Computed values

When Cu2HgGeTe4 (I-42m) is measured, the density is 6.743 g/cm³ (tetragonal, calculated from X-ray cell). According to r²SCAN+rVV10, stannite-type Cu<sub>2</sub>HgGeTe<sub>4</sub> has a shear modulus G of 22.5 GPa, an E of 59.3 GPa, a Poisson's ratio ν of 0.32, a mass per unit volume of 6.71 g/cm3, a bulk modulus B of 54.6 GPa and a universal anisotropy index A^U of 0.86.

According to r²SCAN, UPdGe (space group Pnma) has a shear modulus G of 45.5 GPa, an E of 119 GPa, a Poisson's ratio ν of 0.31, a mass per unit volume of 11.5 g/cm3, a bulk modulus B of 95.8 GPa and a universal anisotropy index A^U of 0.45.